With PBEsol+D3(BJ), we obtain for rock-salt AlN (-1% biaxial strain in the (001) plane) an energy difference ΔE with respect to the unstrained lattice of 3.202 meV per atom and an average in-plane stress (σ_xx + σ_yy)/2 (tensile > 0) of -5.851 GPa.
Calculations on a 2D slab of O2PbSn (+1.5% uniaxial strain along a shortest lattice vector, other dimensions held) with revPBE yield an energy difference ΔE with respect to the unstrained lattice of 0.459 meV per atom and a uniaxial stress (tension positive) of 0.420 N/m.
Calculations on BaFe2P2 (I4/mmm, #139) (-3% biaxial strain in the (100) plane) with PET-OMat-S (machine-learned potential) yield an energy difference ΔE with respect to the unstrained lattice of 18.88 meV per atom and an average in-plane stress (σ_xx + σ_yy)/2 (tensile > 0) of -5.837 GPa.
With DFT (LDA), we obtain for brookite O2Ti (Pbca, #61) (+3.6% shear strain between [010] and [001]) an energy difference ΔE with respect to the unstrained lattice of 4.230 meV per atom and a τ of 3.600 GPa.
Calculations on FeGaO6Sb2 (R3, #146) (-3% biaxial strain in the (0001) plane) with SevenNet-0 (machine-learned potential) yield an energy difference ΔE with respect to the unstrained lattice of 14.33 meV per atom and an average in-plane stress (σ_xx + σ_yy)/2 (tensile > 0) of -6.309 GPa.
Calculations on LiMg6GaO8 (P4/mmm) (+2% uniaxial strain along [110], other dimensions held) with DFT-PBE yield an energy difference ΔE with respect to the unstrained lattice of 3.207 meV per atom and a uniaxial tensile stress (negative in compression) of 5.704 GPa.
With r2SCAN+rVV10, we obtain for InOF (Fddd) (+6.75% shear strain between [100] and [010]) an energy difference ΔE with respect to the unstrained lattice of 13.55 meV per atom and a τ of 5.156 GPa.
With PET-OMAD-S (machine-learned potential), we obtain for Si6TiWZr (P2, #3) (-0.75% biaxial strain in the (001) plane) an energy difference ΔE with respect to the unstrained lattice of 1.929 meV per atom and an average in-plane stress (σ_xx + σ_yy)/2 (tensile > 0) of -2.868 GPa.
Calculations on Hf2NbO8Zr (Amm2, #38) (+1.5% shear strain between [001] and [010]) with DFT (LDA) yield an energy difference ΔE with respect to the unstrained lattice of 0.335 meV per atom and a τ of 0.686 GPa.
With PET-MAD-S 1.6 (machine-learned potential), we obtain for AlSe2Tl (I4/mcm, #140) (+1.5% biaxial strain in the (100) plane) an energy difference ΔE with respect to the unstrained lattice of 2.696 meV per atom and an average in-plane stress (σ_xx + σ_yy)/2 (tensile > 0) of 1.050 GPa.
Calculations on C2TaTi (R-3m, #166) (-1.2% uniaxial strain along [1-100]) with PET-OMAD-S (machine-learned potential) yield an energy difference ΔE with respect to the unstrained lattice of 1.698 meV per atom and a uniaxial tensile stress (negative in compression) of -4.448 GPa.
With PET-MAD-S 1.6 (machine-learned potential), we obtain for cubic CsSnI3 (Pm-3m) (-2.4% biaxial strain in the (111) plane) an energy difference ΔE with respect to the unstrained lattice of 3.736 meV per atom and an average in-plane stress (σ_xx + σ_yy)/2 (tensile > 0) of -0.531 GPa.
Calculations on CN2Ta2W (Pm, #6) (+2.4% biaxial strain in the (010) plane, other dimensions held) with PET-MAD-S 1.6 (machine-learned potential) yield an energy difference ΔE with respect to the unstrained lattice of 27.27 meV per atom and an average in-plane stress (σ_xx + σ_yy)/2 (tensile > 0) of 15.63 GPa.
Calculations on Hf2SSe5Zr (P3m1, #156) (+1% biaxial strain in the (0001) plane) with PBE+D3(BJ) yield an energy difference ΔE with respect to the unstrained lattice of 2.026 meV per atom and an average in-plane stress (σ_xx + σ_yy)/2 (tensile > 0) of 1.385 GPa.
Calculations on C (R-3m) (+0.5% uniaxial strain along [11-20]) with GFN1-xTB (tight binding) yield an energy difference ΔE with respect to the unstrained lattice of 0.709 meV per atom and a uniaxial tensile stress (negative in compression) of 5.276 GPa.
Calculations on GeSc2SeTe3 (Imm2, #44) (-1.2% biaxial strain in the (001) plane) with DFT-PBE yield an energy difference ΔE with respect to the unstrained lattice of 3.310 meV per atom and an average in-plane stress (σ_xx + σ_yy)/2 (tensile > 0) of -1.565 GPa.